{"compound": "alpha-cristobalite SiO2 (101) surface, single silanol coverage 4.9 /nm²", "system": "reaction O-Fe(C5H5)* + N2H4 → O-Fe(NHNH2)* + CpH (co-reactant's ligand exchange; following O-H* + FeCp2 → O-Fe(C5H5)* + CpH; the grafted Fe is bonded to one O and one OH of the surface), periodic surface cell, 1.63 nm²", "method": "transition-state theory on r2SCAN+rVV10", "remark": "this method missed its lab check on barriers; a lower path may exist; the products lie above the transition state", "log10 of the rate constant of crossing the barrier in s⁻¹ (from the adsorbed state, 400 °C)": 2.7}